Simulation summary

| Crystal | Symmetry | System | Theory | Remark | Enthalpy of formation [eV per atom] |
|---|---|---|---|---|---|
| HfTiGe2 | Cmmm | - | MACE-MPA-0 (machine-learned potential) | - | -0.46 |
| rhombohedral Ga3ScO6 | R3, #146 | - | PBE | - | -2.19 |
| trigonal HgCdZnTe3 | P3m1, #156 | - | RPBE+D3 | doubtful: it includes the strain energy of another functional's geometry | -0.25 |
| orthorhombic ordered Mg0.25Zn0.75Cl2 | Immm, #71 | - | AM05 | doubtful: it includes the strain energy of another functional's geometry | -1.18 |
| tetragonal Nd2Ti2O5Se | P4/mmm, #123 | - | SevenNet-l3i5 (machine-learned potential) | - | -2.73 |
| trigonal B3P2As | P3m1, #156 | - | MS2 | doubtful: it includes the strain energy of another functional's geometry | -0.38 |
| HfTi2VO8 | P2 | - | PBE | - | -2.98 |
| Ba2RuNbO6 | P4/mmm | - | SCAN | doubtful: it includes the strain energy of another functional's geometry | -2.66 |
| monoclinic Sc3YAl2N6 | C2/m, #12 | - | PBEsol | - | -1.63 |
| rhombohedral PbMgS2 | R3m, #160 | - | PBE | - | -0.86 |
| calcite-type iron borate | - | - | LAK | doubtful: it includes the strain energy of another functional's geometry | -2.24 |
| trigonal HgZnSSe | P3m1, #156 | - | PBE | - | -0.41 |
| BaCaTi2O6 | Cm | - | PBE | - | -3.10 |
| Hf3ZrN4 | Imm2 | - | PBE | doubtful: it includes the strain energy of another functional's geometry | -1.88 |
| monoclinic Ta5NbN6 | Cm, #8 | - | PET-MAD-S 1.6 (machine-learned potential) | - | -1.30 |
| AlB5N3P3 | Amm2 | - | LDA | doubtful: it includes the strain energy of another functional's geometry | -0.14 |
| hexagonal TiSi3O8 | P-6m2, #187 | ordered, space group P-6m2, 50% unlike pairs | r2SCAN | doubtful: it includes the strain energy of another functional's geometry | -3.05 |
| tetragonal MoNbN2 | I4_1/amd, #141 | - | LDA | doubtful: it includes the strain energy of another functional's geometry | -0.95 |
| PbZnSSe | R3m | - | PBEsol | - | -0.47 |
| L12 YIn3 | - | - | vdW-DF-cx | - | -0.48 |
| Ge2Si | Imm2 | - | PET-OMAD-S (machine-learned potential) | - | 0.01 |
| trigonal ordered Ga0.625Al0.375Te | P3m1, #156 | - | PBE+D3(BJ) | - | -0.30 |
| trigonal GeSi2C3 | P3m1, #156 | - | revTPSS | - | -0.14 |
| tetragonal KCdI2Br | P4/mmm, #123 | - | AM05 | - | -1.00 |